Computed values

clean Si(111)-2×2 with adatoms, reaction SiH3CH3(g) → SiH3* + CH3* (dissociative adsorption; SiH3 goes to the Si rest atom and CH3 to the Si adatom) at an adatom and the nearest rest atom (bare Si and bare Si), lateral cell size 1.54 nm² by transition-state theory on HSE06-D3(BJ)//r2SCAN+rVV10 (remark: r2SCAN+rVV10 missed its lab check on barriers) => log10 of the rate constant (s⁻¹) for reaction from the adsorbed state at 800 °C 5.3, log10 of the rate constant (s⁻¹) for reaction from the adsorbed state at 1000 °C 6.1
unpassivated Ru(0001) surface, reaction Me* + H* → CH4 (ligand's removal by adsorbed hydrogen; following CH4 → Me* + H*), lateral cell area of 1.01 nm² by transition-state theory on r2SCAN+rVV10 (remark: not checked against measurements) => log10 of the rate constant in s⁻¹ at 100 °C -2.2, log10 of the rate constant in s⁻¹ at 200 °C 1.3, log10 of the rate constant in s⁻¹ at 300 °C 3.7, log10 of the rate constant in s⁻¹ at 400 °C 5.3
clean Si(001)-(2×1), reaction NH3(g) → NH2* + H* (dissociative adsorption; NH2 goes to the Si atom and H to the Ge atom) at neighbouring atoms of two dimers in one row (bare Si and bare Ge), lateral cell area of 2.36 nm² by transition-state theory on r2SCAN+rVV10 (remark: this method missed its lab check on barriers; a state with two lone dangling bonds may have a lower, spin-polarized form; the adsorbed state is at another site) => log10 of the rate constant in s⁻¹ from the adsorbed state at 400 °C 5.3, log10 of the rate constant in s⁻¹ from the adsorbed state at 600 °C 6.9, log10 of the rate constant in s⁻¹ from the adsorbed state at 800 °C 7.9, log10 of the rate constant in s⁻¹ from the adsorbed state at 1000 °C 8.7
Cl/Ge(001)-(2×1), Cl-covered everywhere but the reaction site, reaction Cl* + H* → HCl(g) (recombinative desorption) at the two atoms of one dimer (Ge-Cl and Ge-H), lateral cell area of 2.56 nm² by transition-state theory on r2SCAN+rVV10 (remark: this method missed its lab check on barriers; the products lie above the transition state) => log10 of the rate constant in s⁻¹ at 300 °C -0.5, log10 of the rate constant in s⁻¹ at 400 °C 1.5, log10 of the rate constant in s⁻¹ at 500 °C 3.0
H-precovered 4H-SiC(000-1) surface with bilayer steps, bare only where the reaction needs open sites, reaction Br* + H* → HBr(g) (recombinative desorption) at two neighbouring atoms of a step's edge (Si-Br and Si-H), lateral cell area of 2.62 nm² by transition-state theory on HSE06-D3(BJ)//r2SCAN+rVV10 (remark: r2SCAN+rVV10 missed its lab check on barriers; a spin crossing wasn't calculated; the products lie above the transition state; the saddle may be that of another motion) => log10 of the rate constant in s⁻¹ at 1100 °C 0.4, log10 of the rate constant in s⁻¹ at 1350 °C 2.7, log10 of the rate constant in s⁻¹ at 1600 °C 4.4
bare α-Al2O3(0001), etch step *OH + *OH → *O + H2O(g) (H2O forming from OH and a neighbouring OH; once the site has reacted with 2 HBr), 1.37 nm² cell by transition-state theory on HSE06-D3(BJ)//r2SCAN+rVV10 (remark: not checked against measurements; the initial surface may have a lower form; the products lie above the transition state) => log10(k/s⁻¹) for barrier crossing at 25 °C -11.9, log10(k/s⁻¹) for barrier crossing at 250 °C -1.0, log10(k/s⁻¹) for barrier crossing at 600 °C 4.9
hydroxylated α-cristobalite SiO2(101) (4.9 OH/nm², single silanols), etch step (*O)3SiF + HF(g) + MeOH(g) → (*O)2SiF2 + *OH + CH3OH(g) (HF breaking the Si-O back bond, with MeOH as the proton's relay), 1.63 nm² slab model by transition-state theory on r2SCAN+rVV10 (remark: this method missed its lab check on barriers; the products lie above the transition state) => log10 of the rate constant in s⁻¹ for reaction from the adsorbed state at 25 °C -12.1, log10 of the rate constant in s⁻¹ for reaction from the adsorbed state at 250 °C -1.8, log10 of the rate constant in s⁻¹ for reaction from the adsorbed state at 600 °C 3.7
clean (110) surface of AlAs, reaction Sn (adatom) + Al (top layer) → Sn (top layer) + Al (adatom) (an adatom's exchange into the top layer), lateral cell area of 1.36 nm² by transition-state theory on HSE06-D3(BJ)//r2SCAN+rVV10 (remark: not checked against measurements; a structure isn't fully relaxed) => log10 of the rate constant in s⁻¹ at 400 °C 0.8, log10 of the rate constant in s⁻¹ at 550 °C 3.0, log10 of the rate constant in s⁻¹ at 700 °C 4.5
hydroxylated wurtzite ZnO(0001) with 5.6 bridging OH/nm², reaction O-H* + Hf(NMe2)4 → O-Hf(NMe2)3* + HNMe2 (first ligand exchange), lateral cell area of 1.08 nm² by transition-state theory on rev-vdW-DF2//r2SCAN+rVV10 (remark: r2SCAN+rVV10 missed its lab check on barriers; the polar slab has an unscreened field) => log10 of the rate constant in s⁻¹ from the adsorbed state at 100 °C 11.4, log10 of the rate constant in s⁻¹ from the adsorbed state at 200 °C 11.6, log10 of the rate constant in s⁻¹ from the adsorbed state at 300 °C 11.8, log10 of the rate constant in s⁻¹ from the adsorbed state at 400 °C 11.9
otherwise bare Si(001)-(2×1) with one Sn atom immediately beneath the site, reaction H* + H* → H2(g) (recombinative desorption) at the two atoms of one dimer (Si-H and Si-H), lateral cell area of 2.36 nm² by transition-state theory on RPBE//r2SCAN+rVV10 (remark: r2SCAN+rVV10 missed its lab check on barriers) => log10 of the rate constant in s⁻¹ at 400 °C -3.5, log10 of the rate constant in s⁻¹ at 600 °C 0.4, log10 of the rate constant in s⁻¹ at 800 °C 2.9, log10 of the rate constant in s⁻¹ at 1000 °C 4.6
Nb(110) with a terrace Cl coverage of 4.9 nm⁻², etch step *NbO + *Cl → NbOCl(g) (the Nb is an adatom, and takes Cl from the terrace), A = 1.23 nm² per surface cell by transition-state theory on r2SCAN+rVV10 (remark: not checked against measurements; the products lie above the transition state; the saddle may be that of another motion) => log10 of the rate constant for crossing the barrier (in s⁻¹) at 25 °C 5.6, log10 of the rate constant for crossing the barrier (in s⁻¹) at 250 °C 8.7, log10 of the rate constant for crossing the barrier (in s⁻¹) at 600 °C 10.4
H-covered GaN(0001), reaction H* + H* → H2(g) (recombinative desorption) at two neighbouring top atoms (In-H and Ga-H), H on three top atoms in four, 1.05 nm² cell by transition-state theory on ωB97M-V//r2SCAN+rVV10 (remark: r2SCAN+rVV10 missed its lab check on barriers; the products lie above the transition state) => log10 of the rate constant in s⁻¹ at 700 °C 3.6, log10 of the rate constant in s⁻¹ at 900 °C 5.2, log10 of the rate constant in s⁻¹ at 1100 °C 6.4